According to PBEsol (partly with r2SCAN force constants) + T-matrix and Boltzmann transport, a S dopant on an O site in periclase (MgO) (neutral point defects, number density 1·10²⁰ cm⁻³) (remark: the same calculation in r2SCAN missed its lab check) has a κ_L at 200 K of 63.3 W/m·K, a κ_L at 400 K of 31.9 W/m·K and a κ_L at 600 K of 21.0 W/m·K.

At the PBEsol (partly with r2SCAN force constants) + T-matrix and Boltzmann transport level, a Ti interstitial in diamond cubic Si (Fd-3m, No. 227) (1 × 10^20 defects per cm^3, each with charge +1 and 3 unpaired electrons, no phonon scattering by free carriers) (remark: the same calculation in r2SCAN missed its lab check on dopants that give free carriers; leaves out scattering by the defect's spin or reorientation) shows a κ_L at 200 K of 127 W/m·K, a κ_L at 400 K of 62.3 W/m·K and a κ_L at 600 K of 42.0 W/m·K.

At the HSE06 (partly with r2SCAN force constants) + T-matrix and Boltzmann transport level, a Mo dopant on a Ga site in wurtzite GaN (P6_3mc, No. 186) (1 × 10^20 defects per cm^3, each with charge +1 and 2 unpaired electrons, no scattering by free carriers, mean over crystal directions) (remark: the same calculation in r2SCAN missed its lab check on dopants that give free carriers; the defect's scattering is probably a little low; leaves out scattering by the defect's spin or reorientation; from a small supercell, whose images affect the defect strongly) shows a κ_L at 200 K of 214 W/m·K, a κ_L at 400 K of 111 W/m·K and a κ_L at 600 K of 76.7 W/m·K.

According to HSE06 (partly with r2SCAN force constants) + T-matrix and Boltzmann transport, Mn on Al's site in wurtzite AlN (P63mc) (charge +2, 2 unpaired electrons, no free-carrier scattering, 1e20 defects/cm³, averaged over directions) (remark: the same calculation in r2SCAN missed its lab check on dopants that give free carriers; the defect's scattering is probably a little low; leaves out scattering by the defect's spin or reorientation) has a κ_L at 200 K of 313 W/m·K, a κ_L at 400 K of 142 W/m·K and a κ_L at 600 K of 95.5 W/m·K.

At the HSE06 (partly with r2SCAN force constants) + T-matrix and Boltzmann transport level, Ru on Al's site in α-Al2O3 (R-3c) (charge -1, no free-carrier scattering, 1e20 defects/cm³, averaged over directions) (remark: the same calculation in r2SCAN missed its lab check on dopants that give free carriers; the defect's scattering is probably a little low) shows a κ_L at 200 K of 47.0 W/m·K, a κ_L at 400 K of 21.2 W/m·K and a κ_L at 600 K of 14.4 W/m·K.

According to PBEsol (partly with r2SCAN force constants) + T-matrix and Boltzmann transport, a H interstitial in β-Ga2O3 (defects of charge +1 at 1×10²⁰ cm⁻³, no scattering by free electrons or holes, mean over crystal directions) (remark: the same calculation in r2SCAN missed its lab check on dopants that give free carriers; the defect's scattering is probably a little low; rough, as an atom is too loosely held to be harmonic) has a κ_L at 200 K of 23.3 W/m·K, a κ_L at 400 K of 11.0 W/m·K and a κ_L at 600 K of 7.32 W/m·K.

At the PBEsol (partly with r2SCAN force constants) + T-matrix and Boltzmann transport level, a Hf dopant on a Be site in α-BeO (defects of charge +2 at 1×10²⁰ cm⁻³, no scattering by free electrons or holes, mean over crystal directions) (remark: the same calculation in r2SCAN missed its lab check on dopants that give free carriers; the defect's scattering is probably a little low; rough, as a distortion around the defect is nearly unstable) shows a κ_L at 200 K of 136 W/m·K, a κ_L at 400 K of 113 W/m·K and a κ_L at 600 K of 85.9 W/m·K.

At the PBEsol (partly with r2SCAN force constants) + T-matrix and Boltzmann transport level, Mn on C's site in 4H-SiC (4H polytype, quasi-cubic (k) C site, charge +2, 3 unpaired electrons, Mn relaxed off the site, like an interstitial beside a vacancy, no free-carrier scattering, 1e20 defects/cm³, averaged over directions) (remark: the same calculation in r2SCAN missed its lab check on dopants that give free carriers; the defect's scattering is probably a little low; leaves out scattering by the defect's spin or reorientation; from a small supercell, whose images affect the defect strongly) shows a κ_L at 200 K of 197 W/m·K, a κ_L at 400 K of 97.8 W/m·K and a κ_L at 600 K of 71.0 W/m·K.